Simulation summary

Task: estimate the r²SCAN+D3(BJ) result for P substituting for Se (site 1 of 2) in Pd3Se4 (R-3m) (1 in 16).
Answer: lattice parameter a 3.742 Å, lattice parameter c 33.22 Å, mean dopant-site bond length (CN = 3) 2.400 Å and volumetric strain based on volume per atom -1.030 %

Task: estimate the r²SCAN result for O7Si2V2 (C2/m).
Answer: lattice parameter a 6.277 Å, b lattice parameter 8.331 Å and lattice parameter c 4.610 Å

Task: estimate the r²SCAN result for Ir substituting for Pt (4-fold site) in Ba2Pt3AuGa4 (P-4m2) (1 in 12).
Answer: lattice parameter a 4.544 Å, lattice parameter c 10.36 Å, mean dopant-site bond length (CN = 4) 2.570 Å and volumetric strain based on volume per atom -0.340 %

Q: What does r²SCAN give for S substituting for Br in CsTlBr2 (R-3m) (1 in 14)?
A: The lattice parameter a is 4.922 Å, the lattice parameter c is 23.98 Å, the mean dopant-site bond length (CN = 6) is 3.315 Å and the volumetric strain based on volume per atom is -1.782 %.